HSE06, as a correction to r²SCAN+rVV10 predicts that the (01-12) surface of InAlF6 [R-3] (remark: about 0.5 eV less on a face of like energy) has an ionization energy (HSE06) of 12.41 eV and a depth of the HSE06 conduction band edge below the vacuum level at the most stable surface of 4.66 eV. HSE06, as a correction to r²SCAN predicts that a (001) slab of ZrHfCa₂O₆ [P2₁/c] (against: GaAs) (remark: from the mean of two faces 1.4 eV apart; about 1.2 eV more on a face of like energy) has an ionization energy (HSE06) of 6.34 eV and an electron affinity (EA) from the HSE06 hybrid functional of 0.46 eV. HSE06, as a correction to r²SCAN+rVV10 gives a (101̄1) slab of SnMn₂O₆ [P3̄1m] an ionization energy (HSE06) of 8.52 eV and a depth of the HSE06 conduction band edge below the vacuum level at the most stable surface of 5.44 eV. HSE06, as a correction to r²SCAN gives a (110) slab of Tm₂Hf₂O₇ (thulium hafnate) [Ama2] (against: InP) (remark: 4f levels left out) an ionization energy (HSE06) of 7.46 eV and an electron affinity (EA) from the HSE06 hybrid functional of 2.11 eV. HSE06, as a correction to r²SCAN+rVV10 predicts that a (110) slab of MgRb₂SiTe₂Se₂ [P4̄2₁m] has an ionization energy (HSE06) of 3.58 eV and a depth of the HSE06 conduction band edge below the vacuum level at the most stable surface of 0.88 eV. HSE06, as a correction to r²SCAN+rVV10 gives a (100) slab of AlN (aluminum nitride) [Fm3̄m] (against: Si) an ionization energy (HSE06) of 5.24 eV and an electron affinity (EA) from the HSE06 hybrid functional of -0.92 eV. As measured, AlN (P63mc) has an ionisation energy of 9.5 eV (air-exposed epitaxial film, unchanged after sputter and anneal, synchrotron ARUPS) and an electron affinity of 1.9 eV. HSE06, as a correction to r²SCAN+rVV10 predicts that the (10-3) surface of Sc2Cr3O12 [P-1] has an ionization energy (HSE06) of 9.24 eV and a depth of the HSE06 conduction band edge below the vacuum level at the most stable surface of 5.50 eV. HSE06, as a correction to r²SCAN+rVV10 gives a (001) slab of LuNaP₂S₆ [C2] an ionization energy (HSE06) of 7.38 eV and an electron affinity (EA) from the HSE06 hybrid functional of 3.76 eV. HSE06, as a correction to r²SCAN+rVV10 predicts that a (101) slab of trirutile-type Al₂TeO₆ (remark: about 1.1 eV more on a face of like energy) has an ionization energy (HSE06) of 8.22 eV and an electron affinity (EA) from the HSE06 hybrid functional of 3.93 eV. HSE06, with the vacuum from r²SCAN+rVV10 gives a (001) slab of HgN₂O₆ [P4₂/nmc] an ionization energy (HSE06) of 9.20 eV and a depth of the HSE06 conduction band edge below the vacuum level at the most stable surface of 5.24 eV. HSE06, as a correction to r²SCAN+rVV10 predicts that a (010) slab of W₂Si₂SeS₇ [Pc] (against: water) has an ionization energy (HSE06) of 5.86 eV and an electron affinity (EA) from the HSE06 hybrid functional of 3.42 eV. HSE06, as a correction to r²SCAN+rVV10 predicts that a (0001) slab of Re₂NiZn₂TeO₁₄ [P3̄1c] has an ionization energy (HSE06) of 10.17 eV and an electron affinity (EA) from the HSE06 hybrid functional of 7.36 eV.